First-principles data

compound  method  remark  harmonic free energy of adsorption at 10 Pa (200 °C) [eV]  harmonic free energy of adsorption at 10 Pa (300 °C) [eV]  harmonic free energy of adsorption at 10 Pa (400 °C) [eV]
CH3CH(CH3)NH2 adsorbed on Al/Cu-terminated η2-CuAl(001) (axes b < c < a)  RPBE//rev-vdW-DF2  the same calculation in rev-vdW-DF2 missed its lab check on binding energies  0.60  0.85  1.10
Al(C2H5)I2 on Al-terminated ZrAl3(110) with the ZrAl₃-type (D0₂₃) structure  rev-vdW-DF2  this method missed its lab check on binding energies; some starts fell apart, so it may be short-lived  -0.79  -0.51  -0.23
AlCl adsorbed on the Al/Ru-terminated RuAl(110) surface  r²SCAN+rVV10//rev-vdW-DF2  the same calculation in rev-vdW-DF2 missed its lab check on binding energies; the slab's lower magnetic state isn't used  -2.36  -2.12  -1.89